{"formula": "Rh(CH2CHCCH2)Cp adsorbed on Rh(111)", "xc": "RPBE//rev-vdW-DF2", "remark": "the same calculation in rev-vdW-DF2 missed its lab check", "formation energy relative to Rh(s), CH4(g) and H2(g) [eV]": 10.96}
{"formula": "a-In-Ga-O (cation ratio In:Ga = 2:1)", "case": "metal with the most spin at an O vacancy (charge +1)", "xc": "HSE06 on r²SCAN geometries", "remark": "not checked against measurements; a learned potential made the glass; this method's Ga and In couplings were 30 to 70% too small in two measured radicals; the isotropic part lacks core polarization; such forms are almost never the stable ones; most sites may ionize in a larger cell; some sites aren't minima in HSE06", "isotropic ¹¹⁵In hyperfine coupling (mean over 9 sites where that is In) [MHz]": 2646, "¹¹⁵In isotropic hyperfine parameter a_iso (lower end of the range over 9 sites where that metal is In) [MHz]": 1541, "highest ¹¹⁵In Fermi contact hyperfine coupling over 9 sites where the metal in question is In [MHz]": 4386, "scatter (1σ) of the isotropic ¹¹⁵In hyperfine coupling (over 9 sites where that is In) [MHz]": 988}
{"formula": "amorphous phase of In-Ga-Zn-O with 1:1:2 cation stoichiometry", "case": "Zn atom (bonded to 4 O; 2.59 Å from the defect) at interstitial H (charge +1; as a hydroxyl; nearest metals Ga at 2.5 Å, Zn at 2.6 Å, Zn at 2.6 Å, Ga at 2.7 Å and In at 2.7 Å)", "xc": "r2SCAN", "remark": "such values missed their lab check; a learned potential made the glass; the sign means little, as η is near 1", "⁶⁷Zn NQCC (C_Q) [MHz]": -15.0, "EFG asymmetry parameter η": 0.92}
{"formula": "gas-phase dissociative ionization e⁻ + GaMe2(OMe) → GaMe2 + OCH3⁺ (rearranged) + 2 e⁻", "xc": "PBE0-D3(BJ)//ωB97X-D3(BJ)", "remark": "not checked against measurements", "thermochemical threshold Eth(0 K) [eV]": 11.22}
{"formula": "clean W(110)", "case": "reaction Hf(NMe2)4 → Hf(NMe2)3* + NMe2* (Hf(NMe2)4 = tetrakis(dimethylamido)hafnium) at a full inhibitor layer of hexanethiol (bound by HexSH → C6H13S* + ½ H2; 6.1 per nm²), A = 1.48 nm² per cell", "xc": "optB88-vdW//r²SCAN+rVV10", "remark": "not checked against measurements; from a constrained structure, not a true saddle; the inhibitors move aside, over an unknown barrier", "TS energy relative to separated reactants [eV]": 12.61, "activation barrier from the adsorbed state [eV]": 13.18, "shift of the transition-state energy by the inhibitor, inhibited less uninhibited surface, each at its best site [eV]": 15.57}
{"formula": "amorphous In-Ga oxide (In:Ga = 3:1)", "case": "In atom (neighbours O at 2.10, 2.11, 2.12, 2.15 and 2.22 Å; nearest metal In at 3.16 Å; 2.55 Å from the defect) at an O vacancy (charge +1; the missing O was bonded to 4 In; nearest metals In at 2.0 Å, In at 2.3 Å, In at 2.6 Å, In at 3.4 Å and In at 3.9 Å)", "xc": "HSE06 on r²SCAN geometries", "remark": "a learned potential made the glass; it may ionize in a larger cell; this form is never the stable one in HSE06", "l = 0 component of the spin population in the atom's PAW augmentation sphere [electrons]": 0.009, "p-orbital spin population in the atom's PAW sphere [electrons]": 0.007, "d component of the site-projected spin magnetisation (PAW sphere) [electrons]": 0.004}
{"formula": "wurtzite GaN", "sg": "P63mc", "case": "Mo on Ga's site, net spin 1 μB at charge +2 and 2 μB at charge +1", "xc": "HSE06", "remark": "such barriers missed their lab check, and real ones can be far lower", "classical electron-capture energy barrier from the crossing of the configuration-coordinate curves, initial charge +2 [eV]": 0.75, "Marcus-theory energy barrier to electron capture, initial charge +2 [eV]": 0.69, "nonradiative hole capture barrier in the Marcus approximation, charge state +1 before capture [eV]": 0.16}
{"formula": "clean Ir(111)", "case": "surface Ir atom (bonded to H and 9 Ir; level with the adsorbate-free surface's top heavy atom; one of 3 alike) beside reacted B2H6 (split into B2H3 (on Ir) and 3 × H (on Ir)), coverage = 0.98/nm2", "xc": "RPBE ΔSCF on r²SCAN+rVV10 geometries", "remark": "its lab check passed, but had no case like this; other products may be lower", "Ir 4f7/2 BE (vs. EF, one-point calibration to experiment) [eV]": 60.33, "Ir 4f7/2 CLS relative to the substrate component [eV]": -0.48}
{"formula": "oxygen vacancy in amorphous mixed Ga–Zn oxide, metal ratio Ga:Zn = 2:1", "case": "independent structural model 4 with 168 atoms", "xc": "HISS", "remark": "a learned potential made the glass; not checked against measurements", "(+2/0) charge transition level below the conduction band minimum, between the most stable site of each charge state [eV]": 0.76}
{"formula": "non-polar orthorhombic (Pbcn) Hf0.5Zr0.5O2 with La on 6.25% of the cation sites and F on 3.12% of the anion sites", "case": "stress-free, one quasi-random Hf15Zr15La2O62F2 cell", "xc": "HSE06 on r²SCAN+rVV10 geometries", "remark": "not checked against measurements", "energy relative to the polar orthorhombic Pca2_1 phase [meV per formula unit]": 14.9}
{"formula": "α-quartz SiO2", "case": "arsenic at the silicon position next to boron at the silicon position, charge -1, spin 1/2, about C1 symmetry, nucleus: O with 1 B at 1.46 Å and 1 Si at 1.60 Å, 3.9 Å from the atom with the most spin", "xc": "HSE06", "remark": "this charge is never the stable one", "¹⁷O HFC principal value Aii (lowest in magnitude) [MHz]": -0.22, "oxygen-17 hyperfine interaction tensor eigenvalue with the middle absolute value [MHz]": -0.33, "¹⁷O HFC principal value Aii (greatest in magnitude) [MHz]": -15.1, "core-polarization contribution to the ¹⁷O isotropic hyperfine coupling constant [MHz]": 3.98}
{"formula": "the gas-phase ion-pair formation e⁻ + RhH(CO) → RhH⁻ + CO⁺ + e⁻", "xc": "r²SCAN-D4//ωB97X-D3(BJ)", "remark": "not checked against measurements", "thermochemical threshold Eth(0 K) [eV]": 15.31}
{"formula": "aqueous cleavage of the Si-O bond of Si(OH)2(O⁻)-OSiH3 (a cluster model of SiO2 in an alkali) by acid hydrolysis with H3O⁺", "case": "associative pathway, 3 additional explicit waters, etchant concentration 1 mol/L", "xc": "DLPNO-CCSD(T)/CBS//B3LYP-D4 plus ωB97M-V/SMD solvation", "remark": "this method missed its lab check; the change with temperature is unreliable", "log₁₀(k_TST/s⁻¹) per bond (80 °C, [etchant] = 1 M)": 0.2, "log₁₀(k_TST/s⁻¹) per bond (160 °C, [etchant] = 1 M)": 2.2}
{"formula": "gaseous Te(iPr)⁻", "case": "singlet, anion of: isopropyltellurium", "xc": "ωB97X-D3(BJ)", "r(Te-C) (center to ligand) [Å]": 2.170}
{"formula": "Mo((CH3)3CN)2 adsorbed on Si-terminated tetragonal MoSi2(112)", "xc": "rev-vdW-DF2", "net charge of the adsorbed species by Bader analysis [e]": -1.58, "ΔΦ upon adsorption (1 adsorbate per 1.65 nm²) [eV]": -0.75, "highest harmonic wavenumber of the adsorbate [cm⁻¹]": 3015}
{"formula": "amorphous In-Ga-Zn oxide (In:Ga:Zn = 2:1:3)", "case": "nearest metal to an H on metal at interstitial H (charge -1)", "xc": "LAK ΔSCF on r²SCAN geometries", "remark": "not checked against measurements; a learned potential made the glass; some sites aren't minima in HSE06; most sites probably have a lower form", "dispersion (1 s.d.) of zinc 2p core-level shifts among the 4 such sites occupied by zinc [eV]": 0.48}